{"formula": "Al–O bond cleavage in adsorbed AlO on Mo(110), leaving Al* and O*", "xc": "rev-vdW-DF2", "remark": "this method missed its lab check; the saddle has no imaginary mode on a rigid slab", "activation energy from the adsorbed reactant [eV]": 0.18}
{"formula": "gaseous Ru(OSi(NH2)3)Cp", "xc": "ωB97X-D3(BJ)", "μ [D]": 2.76}
{"formula": "reaction Ir(cod)(Cp)* + O* → Ir(cod)* + cyclo[CH(O)CHCHCHCH]* on Ir(211)", "case": "cod: 1,5-cyclooctadiene", "xc": "optB88-vdW//rev-vdW-DF2", "remark": "the same calculation in rev-vdW-DF2 missed its lab check; the path may rise further; a much lower path may exist; only an estimate, as no saddle converged", "activation energy relative to the separately adsorbed reactants [eV]": 1.64}
{"formula": "the gas-phase ion-pair formation e⁻ + IrMe → Ir⁻ + CH3⁺ + e⁻", "xc": "CCSD(T)//ωB97X-D3(BJ)", "remark": "not checked against measurements", "thermodynamic threshold energy at 0 K [eV]": 11.02}
{"formula": "bare C54 TiSi2(001) surface", "case": "tetrakis(dimethylamido)hafnium adsorbed on a full inhibitor layer of butylphosphonic acid (bound by BuPO3H2 → PC4H10O3* + H*; 3.8 per nm²), 1.57 nm² supercell, gas pressure 10 Pa", "xc": "transition-state theory on optB88-vdW//r2SCAN+rVV10", "remark": "not checked against measurements; the slab has a lower form; with estimated vibrations", "common logarithm of the fraction of sites occupied by the intact molecule at equilibrium at 250 °C, disregarding reactions": -5.1}
{"formula": "beryllium–gold neutral-atom pair in isolation", "case": "for the lowest-energy unrestricted determinant found", "xc": "scalar-relativistic r2SCAN", "number of unpaired electrons (nα − nβ) at r = 1 Å": 1, "number of unpaired electrons (nα − nβ) at r = 1.1 Å": 1, "number of unpaired electrons (nα − nβ) at r = 1.2 Å": 1, "number of unpaired electrons (nα − nβ) at r = 1.3 Å": 1, "number of unpaired electrons (nα − nβ) at r = 1.4 Å": 1, "number of unpaired electrons (nα − nβ) at r = 1.5 Å": 1}
{"formula": "gas-phase reaction B(OiPr)3 + HF → BF(OiPr)2 + iPrOH", "xc": "PBE0-D3(BJ)", "imaginary frequency of the transition state (absolute value) [cm^-1]": 876, "F-H distance of the breaking bond at the TS [Å]": 1.225, "B-O distance of the breaking bond at the TS [Å]": 1.520, "d(O-H) of the forming bond in the transition state [Å]": 1.134, "d(B-F) of the forming bond in the transition state [Å]": 1.805}
{"formula": "Ta (single atom) / free-standing pristine 1L 1T-SnS2", "case": "at its most stable site", "xc": "r2SCAN+rVV10", "remark": "a lower state that displaces an atom of the sheet isn't counted", "atom-to-midplane distance of the sheet [Å]": 0.34, "atoms-in-molecules (AIM) charge on Ta [e]": 2.06, "Hirshfeld spin moment of Ta [μ_B]": 0.27, "net magnetic moment (spin) [μ_B]": 1, "shortest Ta–S interatomic distance [Å]": 2.35}
{"formula": "antipolar orthorhombic (Pbca) ZrO2 with Ca on 3.12% of the cation sites and compensating vacancies on 1.56% of the O sites", "case": "clamped to the polar phase's (111) plane at -3% biaxial strain, in its own lowest orientation, one quasi-random Zr31CaO63 cell", "xc": "r2SCAN meta-GGA", "remark": "not checked against measurements", "energy difference from the polar Pca2_1 film, E − E_film(Pca2_1) [meV per formula unit]": -19.1}
{"formula": "gas-phase reaction ZnH(NiPr2) → Zn + HNiPr2", "xc": "r2SCAN-D4//PBE0-D3(BJ)", "remark": "not checked against measurements", "HTS − H_reactants at 298 K, single step [kJ/mol]": 237.1}
{"formula": "GaPtLi2", "sg": "F-43m", "xc": "LAK", "remark": "not checked against measurements", "Sharvin conductance per unit area through the (001) plane [×10¹⁵ S/m²]": 0.905, "Sharvin conductance per unit area through the (110) plane [×10¹⁵ S/m²]": 0.859, "Sharvin conductance per unit area through the (111) plane [×10¹⁵ S/m²]": 0.852, "orientation-averaged ballistic conductance per unit area [×10¹⁵ S/m²]": 0.873}
{"formula": "single Sr atom on freestanding pristine hexagonal bilayer SiO2", "xc": "r2SCAN+rVV10", "remark": "this method missed its lab check", "binding strength at the deepest site, measured from the isolated atom (positive if bound) [eV]": 0.46, "saddle-point energy for passing through, measured from the free-atom limit [eV]": 1.21, "ΔE at the most stable site vs. bulk Sr [eV]": 1.51, "energy of the penetration transition state referenced to bulk Sr [eV]": 3.19}